DFT results

Ba2RhZn [R3m, #160] was studied in r²SCAN+rVV10, where its 5p orbital population per Ba atom (occupied states) equals 6.0, its occupied Ba 5p band center relative to the Fermi level equals -14.15 eV, its 4d orbital population per Rh atom (occupied states) equals 9.0, its occupied Rh 4d band center relative to the Fermi level equals -1.93 eV, its 3d orbital population per Zn atom (occupied states) equals 10 and its occupied Zn 3d band center relative to the Fermi level equals -7.27 eV.